DFT results

Calculations on a (101̄4)-oriented SiC surface [No. 186] (4H polytype, 16.5 Å slab, relaxed in the 1×1 cell, cut between atomic planes 0.16 Å apart, with Si outermost on one side and C on the other, on the side cut with C outermost, for the C atom 0.18 Å below the outermost atom) with r2SCAN (remark: may depend on the slab's thickness) yield a vertical shift from the bulk lattice site (positive towards the vacuum) of -0.01 Å, an in-plane shift Δr∥ from the bulk lattice site of 0.11 Å, a Bader effective charge Q of -2.63 e, a minimum C-Si distance of 1.767 Å and a magnetic moment on the atom of 0.00 Bohr magnetons. With TASK on r2SCAN geometries, we obtain for V-doped ZnO (P63mc, 2.78% of Zn sites substituted, 1.2×10²¹ cm⁻³) (periodically repeated neutral dopants, lattice constants fixed at the undoped r2SCAN values, no SOC) (remark: not checked against measurements) a mean position of the minority-spin V d resonance in the conduction band with respect to the valence band top of 5.34 eV, an E − EV at the bottom of the minority-spin V d conduction-band level of 4.93 eV, a top of the spin-minority V d states lying in the conduction band relative to the valence band maximum of 5.62 eV, an occupancy of the minority-spin V d level in the conduction band of 0.0 % and a V projection of the minority-spin V d-like band in the CB of 71 %. With r2SCAN on r2SCAN+rVV10 geometries, we obtain for one CO2 molecule in vitreous GeS₂ (at one cell's bottleneck, in a ring of 10 Ge and 10 S atoms, centred 2.76 Å from the nearest atom of the undisturbed glass, closest contact O to S 2.96 Å) (remark: not checked against measurements; a learned potential made the glass) an energy barrier for permeation from the gas phase to the highest saddle point on the most favourable path through the glass of 0.20 eV and a migration barrier from the lowest-energy site to the highest saddle point on the most favorable path through the glass of 0.37 eV. Calculations on interstitial H near the interface of HfO2 on Si(001) (0.1 Å into the amorphous HfO2 from interface 2, the lower (001) face of Si against HfO2, bonded to 2 Si at charge +1, bonded to 1 Si at charge -1) with TASK (remark: one site in one model; the same calculation in HSE06 missed its lab check) yield an E(+1/-1) − EV, with EV of Si of 0.13 eV. With optB88-vdW//rev-vdW-DF2, we obtain for CH₂OH* on Ir(211) at an EtCp precoverage of 1.6 nm⁻² (lateral cell area: 1.82 nm²) (remark: the same calculation in rev-vdW-DF2 missed its lab check on clean surfaces) a formation energy referenced to gas-phase CH₄, H₂O and H₂ of 0.42 eV. Calculations on one impact of a neutral 25 eV Kr atom on Si(100)-(2×1), with one Br on each dimer atom (incident along the normal, on a line that passes 0.93 Å from Br 2.1 Å above the top and 0.70 Å from Si at the top, slab at 0 K, depths below the host's highest atom, negative above it) with r2SCAN molecular dynamics (remark: one trajectory, not a mean) yield a kinetic energy of the substrate at t = 667.9 fs of 5.78 eV. Calculations on an O atom (bonded to 2 In and 1 Ga at 1.84 to 2.12 Å) in amorphous In-Ga mixed oxide with a molar In-to-Ga ratio of 1:1 (undefected host, quenched structure no. 6) with LAK on r2SCAN geometries (remark: such values missed their lab check; a learned potential made the glass) yield a ¹⁷O quadrupole coupling constant (C_Q) of 4.71 MHz. Calculations on a Zr atom (in C7H12NOZr; bonded to O, N and 5 C, and to O of the surface) of the adsorbed product of the step O-Zr(C5H5)(NMe2)2* + H2O → O-Zr(C5H5)(NMe2)(OH)* + HNMe2 (earlier: ZrCp(NMe2)3 binds at O-H and loses NMe2 as HNMe2) on Ta₂O₅ (amorphous, 4.7 surface OH per nm²) (coverage = 0.79/nm2) with PBEsol ΔSCF on r2SCAN+rVV10 geometries (remark: its lab check passed, but had no case like this; one small patch, and a learned potential made the glass; the surface is metastable, as it has a lower form; its calibration, in a metal, may not carry over; the product may have lower forms; less sure for a transition metal in a compound) yield a binding energy Eb of the zirconium 3d5/2 level with respect to the vacuum level of the surface without adsorbates (calibrated to one measured line) of 185.56 eV. Calculations on B diffusion along the (21-31) twin boundary in hcp Ru with RPBE (remark: the same calculation in r2SCAN missed its lab check) yield an energy difference between substitutional B and the most stable state of B there of 1.27 eV and a ΔE(B_i) relative to the most stable B state there of 0.00 eV. With collision-limit rate theory on ωB97M-V//ωB97X-D3(BJ), we obtain for the gas-phase protolysis Co(tmeda)Cl2 + (CH3)3CNH2 → Co((CH3)3CNH)(tmeda)Cl + HCl (tmeda: tetramethylethylenediamine) (remark: this method missed its lab check on rates; no saddle was found, and the real rate may be far lower) a log10 per-collision reaction probability (upper bound, 100 °C, high-pressure limit) of -19.6, a log10 per-collision reaction probability (upper bound, 200 °C, high-pressure limit) of -15.9, a log10 per-collision reaction probability (upper bound, 300 °C, high-pressure limit) of -13.4 and a log10 per-collision reaction probability (upper bound, 400 °C, high-pressure limit) of -11.7. Calculations on a bilayer of BiTeI (Te-Bi-I from the bottom) midway between AbC AcB and AbC BaC stacking (sites lettered from the bottom, anions in capitals) with optB86b-vdW (remark: not checked against measurements) yield a dipole potential step (upper vacuum relative to lower vacuum) of -768.7 mV. Calculations on Ca on Ga's site in wurtzite GaN [P63mc] (charge +1, spin 1, about Cs symmetry, nucleus: Ga with 4 N at 1.91 to 1.98 Å, 1.98 Å from the atom with the most spin, mean of 2 alike) with PBEsol on HSE06 geometries yield an e²qQ/h for ⁶⁹Ga of 15.0 MHz and an atomic spin population (Voronoi partitioning) of 0.000 electrons. With HISS, we obtain for V_O + H near the Si₄O₅N₂/Si(001) interface (1.5 Å into the a-Si₄O₅N₂ from interface 1) (remark: one site in one model; the passivant doesn't stay bonded at the defect; not checked against measurements) an energy of passivation with H₂ molecules as the source or sink of atoms (EF midway between the Si VBM and CBM, negative if exothermic) of 0.27 eV. With transition-state theory on r2SCAN+rVV10, we obtain for a single Bi adatom at a close-packed step of Au(100) (remark: this method missed its lab check on barriers) an adatom jump rate per path on the terrace at 25 °C of 0.017 s⁻¹, an adatom jump rate per path on the terrace at 100 °C of 11 s⁻¹, an adatom jump rate per path on the terrace at 250 °C of 17000 s⁻¹ and an adatom jump rate per path on the terrace at 400 °C of 1e+06 s⁻¹. With r2SCAN+rVV10, we obtain for AlN:Be,Ti (4.17 and 4.17 cat%, respectively), layered hexagonal structure with the layers fixed flat (cell and ions relaxed to zero stress, single Al₄₄Be₂Ti₂N₄₈ SQS cell) (remark: not checked against measurements) an energy referenced to the wurtzite polymorph of 193.0 meV per formula unit. Calculations on rock salt ZnO with Na on 8.33% of the cation sites and Al on 8.33% of the cation sites (stress-free, one quasi-random Zn40Na4Al4O48 cell) with r2SCAN (remark: the same calculation in HSE06 missed its lab check) yield a calculated E_gap (counting any defect levels) of 1.79 eV. With HSE06 ΔSCF on r2SCAN+rVV10 geometries, we obtain for a surface S atom (bonded to Ge, and to In of the adsorbate; accepting an H bond from S; 0.1 Å below the adsorbate-free surface's top heavy atom) beside the adsorbed product of the step S-H* + InMe3 → S-InMe2* + CH4 on SH/H-terminated Ge(100)-(2×1) (one of each per dimer, all SH on the same side of the dimer row) (coverage = 0.78/nm2) (remark: its lab check passed, but had no case like this; the product may have lower forms) a binding energy Eb of the sulfur 2p3/2 level with respect to the vacuum level of the surface without adsorbates (calibrated to one measured line) of 165.92 eV. Calculations on HF attack on a Ga(OH)₂(H₂O)-PH₂ cluster representing GaP with Ga–P bond rupture in aqueous medium (3 additional explicit waters, etchant concentration 1 mol L⁻¹, via initial coordination of the entering ligand to the metal, not the lowest route located) with ωB97M-V/SMD//B3LYP-D4 (remark: this method missed its lab check; the metal has fewer neighbors than in many solids, so may react far more easily than its film; the metal may hold too few waters; ωB97M-V's barriers on metals are below measured ones) yield a Gibbs free energy barrier at 25 °C (largest rise from the reactants or any preceding minimum) of 75.8 kJ mol⁻¹. With HSE06, we obtain for Pd on Si's site in β-Si3N4 [P63/m] (charge +1, spin 1/2, about Cs symmetry, nucleus: N with 3 Si at 1.73 to 1.74 Å, 4.51 Å from the atom with the most spin, mean of 2 alike) an atomic p spin population ρp (PAW sphere) of 0.025 electrons. Calculations on perovskite BaZrO₃ with 1 In and 1 Ta both substituting for Zr per 8 formula units (lowest-energy arrangement among those sampled, no residual stress, space group P1̄, pseudocubic axes a ≤ b ≤ c, single domain, 0 K, constant-strain conditions) with PBEsol (remark: not checked against measurements; its symmetry isn't settled) yield a large-signal permittivity along a over ±1 MV/cm of 61.2, a Pa(1 MV/cm) − Pa(0) of 5.33 μC/cm2 and a Wst (1 MV/cm, E ∥ a) of 2.64 J/cm³. Calculations on the etch step *GaBr2 + Br2(g) → *GaBr2-Br + Br (on 1 As), where Br is shared with In (Br2 splitting its Br-Br bond; once the site has reacted with 2 Br2) on bare In0.5Ga0.5As(110) (1.46 nm² cell) with HSE06-D3(BJ)//r2SCAN+rVV10 (remark: not checked against measurements; a barrierless path may exist; a higher saddle may lie on the way; a lower path may exist; the alloy is an ordered stand-in; the reference surface relaxed to a lower form; the saddle covers only a later part of the step; the saddle covers only part of the step) yield a barrier height for the reverse reaction of 0.18 eV. With r2SCAN with half a core hole, we obtain for an O atom (neighbours Ga at 1.83 Å (which has 4 O), Ga at 1.88 Å (4 O), Ga at 1.92 Å (5 O); 2.4 Å from the defect) at an O vacancy (charge 0; the missing O was bonded to 2 In and 2 Ga; nearest metals In at 1.9 Å, Ga at 2.2 Å, In at 2.3 Å, Ga at 2.4 Å and In at 2.9 Å) in In-Ga-Zn oxide (amorphous, 3:2:1 metal atomic ratio) (remark: such values missed their lab check; a learned potential made the glass) an O K-edge NEXAFS onset shift referenced to the same atom without the defect of -0.24 eV and an O K-edge XANES centroid shift (same atom, with defect minus without) of -0.15 eV. With B2GP-PLYP-D3(BJ)//ωB97X-D3(BJ), we obtain for the gas-phase dissociative electron attachment e⁻ + Fe(C2Me2)(CO)4 → Fe(C2Me2)(CO)3⁻ + CO (C2Me2: 2-butyne) (remark: not checked against measurements; the double hybrid and the other functionals disagree; spin-contaminated) a thermochemical threshold Eth(0 K) of 0.96 eV. Calculations on a Na_Al center in AlN (aluminum nitride) (spin magnetic moments of 1 and 0 μB in charge states -1 and -2, respectively) with HSE06 (remark: such energies were too low in their lab check) yield an Eem for electron capture at q = -1 (vertical, if radiative) of 2.96 eV, a vertical photoionisation energy for electron release from charge state -2 of 4.40 eV, a vertical optical emission energy, defect to valence band, charge -2 before capture of 1.20 eV and a vertical optical ionization energy, hole to the valence band, initial charge state -1 of 2.64 eV.